{"compound": "elementary step O2* → 2O* on Ir(111) in the presence of 3.1 acac* per nm²", "system": "1.61 nm² cell, acac: acetylacetonate", "method": "rev-vdW-DF2", "remark": "this method missed its lab check on clean surfaces' barriers; the layer has a lower arrangement that the search missed; counts from the reactant's rearranged layer; the search may have missed a lower arrangement of the layer; the clean surface's cell may differ in width", "change in transition-state energy from the clean surface, with both energies relative to the gas [eV]": 0.04}
{"compound": "(CH3)3CNH2(ads) → CH3C(CH2)(CH3)NH2(ads) + H(ads) on Ru(0001) with 1.3 nm⁻² of preadsorbed hexafluoroacetylacetonate", "system": "1.59 nm² cell, hfac: hexafluoroacetylacetonate", "method": "r2SCAN+rVV10//rev-vdW-DF2", "remark": "the same calculation in rev-vdW-DF2 missed its lab check on clean surfaces' barriers; the clean surface's cell may differ in width", "change in transition-state energy from the clean surface, with both energies relative to the gas [eV]": -0.69}
{"compound": "reaction NiCp(NO)* → Ni(NO)* + (Cp)* on Ni-terminated δ-Ni2Si(100) (axes b < a < c) precovered with 5.7 CH3 per nm²", "system": "in-plane cell area 1.05 nm²", "method": "optB88-vdW//rev-vdW-DF2", "remark": "the same calculation in rev-vdW-DF2 missed its lab check on clean surfaces' barriers; the layer rearranges into a higher form than its reference, and a lower one may exist; the clean surface was searched harder than the layer; it binds differently on the clean surface", "change in transition-state energy from the clean surface, with both energies relative to the gas [eV]": 1.65}
{"compound": "reaction SiCl4* → SiCl3* + Cl* on Si-terminated NiSi2(111) precovered with 5.2 Cl per nm²", "system": "in-plane cell area 1.15 nm²", "method": "rev-vdW-DF2", "remark": "this method missed its lab check on clean surfaces' barriers; it binds differently on the clean surface", "change in transition-state energy from the clean surface, with both energies relative to the gas [eV]": 0.55}
{"compound": "Mo(CH2CHCHCH2)3* → Mo(CH2CHCHCH2)2(CH2CHCHCH)* + H* on Mo(110) precovered with 9.1 NH/nm²", "system": "in-plane cell area 1.75 nm²", "method": "optB88-vdW//rev-vdW-DF2", "remark": "the same calculation in rev-vdW-DF2 missed its lab check on clean surfaces' barriers; the layer has a lower arrangement that the search missed; the barrier may be too low, as DFT didn't follow the whole path; it binds differently on the clean surface", "change in transition-state energy from the clean surface, with both energies relative to the gas [eV]": 5.45}
{"compound": "the reaction Al(C2H5)3* → Al(C2H5)2* + C2H5* on Al-terminated γ-TiAl(110) precovered with 3.7 N(CH3)2 per nm²", "system": "1.37 nm² cell", "method": "rev-vdW-DF2", "remark": "this method missed its lab check on clean surfaces' barriers; the barrier may be far too high, as the path may not begin at the reactant's lowest pose; the layer rearranges into a higher form than its reference, and a lower one may exist; getting through the layer probably has a higher barrier; it binds differently on the clean surface", "change in transition-state energy from the clean surface, with both energies relative to the gas [eV]": 1.27}
{"compound": "reaction Rh(Me-amd)(CO)2* → Rh(CO)2* + Me-amd* on Rh(111) precovered with 5.7 NH per nm²", "system": "1.57 nm² cell, Me-amd: N,N'-dimethylacetamidinate", "method": "optB88-vdW//rev-vdW-DF2", "remark": "the same calculation in rev-vdW-DF2 missed its lab check on clean surfaces' barriers; the barrier may be too high, as the path starts above the reactants' lowest state; it binds differently on the clean surface", "change in transition-state energy from the clean surface, with both energies relative to the gas [eV]": 1.31}
{"compound": "SiH4* + I* → SiH3* + HI* on Si-terminated Mo3Si(110) with an I precoverage of 5.9 per nm²", "system": "in-plane cell area 1.35 nm²", "method": "optB88-vdW//rev-vdW-DF2", "remark": "the same calculation in rev-vdW-DF2 missed its lab check on clean surfaces' barriers; the clean surface was searched harder than the layer; it binds differently on the clean surface", "change in transition-state energy from the clean surface, with both energies relative to the gas [eV]": 1.94}
{"compound": "SiH2I2* → SiHI2* + H* step on IrSi(011) with Si termination, axes b < a < c, and 5.1 F per nm² preadsorbed", "system": "in-plane cell area 1.57 nm²", "method": "r2SCAN+rVV10//rev-vdW-DF2", "remark": "the same calculation in rev-vdW-DF2 missed its lab check on clean surfaces' barriers; the saddle is mainly another motion than the bond's breaking; the clean surface's value is doubtful", "change in transition-state energy from the clean surface, with both energies relative to the gas [eV]": -0.09}
{"compound": "the reaction Ni(CH2CHCH2)(Cp)* → Ni(Cp)* + CH2CHCH2* on Ni/Si-terminated NiSi(111) precovered with 4.3 I per nm²", "system": "1.16 nm² cell", "method": "r2SCAN+rVV10//rev-vdW-DF2", "remark": "the same calculation in rev-vdW-DF2 missed its lab check on clean surfaces' barriers; the layer rearranges into a higher form than its reference, and a lower one may exist; the clean surface was searched harder than the layer; it binds differently on the clean surface", "change in transition-state energy from the clean surface, with both energies relative to the gas [eV]": 1.70}
{"compound": "dissociation of MoO2Br2* into MoOBr2* and O* on the Si-terminated (112) surface of tetragonal MoSi2 precovered with 12.1 O atoms/nm²", "system": "in-plane cell area 1.24 nm²", "method": "r2SCAN+rVV10//rev-vdW-DF2", "remark": "the same calculation in rev-vdW-DF2 missed its lab check on clean surfaces' barriers; the layer has a lower arrangement that the search missed; the surface itself rearranges; may include a further rebuilding of the surface; only an estimate, as no saddle converged; it binds differently on the clean surface", "change in transition-state energy from the clean surface, with both energies relative to the gas [eV]": 2.21}
{"compound": "SiH4* → SiH3* + H* on W-precovered, Si-terminated tetragonal WSi2(112) (18.5 W/nm²)", "system": "in-plane cell area 1.24 nm²", "method": "rev-vdW-DF2", "remark": "this method missed its lab check on clean surfaces' barriers; the surface itself rearranges; the layer rearranges into a higher form than its reference, and a lower one may exist; the layer is metastable; only an estimate, as no saddle converged; it binds differently on the clean surface", "change in transition-state energy from the clean surface, with both energies relative to the gas [eV]": -2.58}